Mo2WO8 in No. 164
functional: r2SCANh
net magnetization: 0.0 μ_B/atom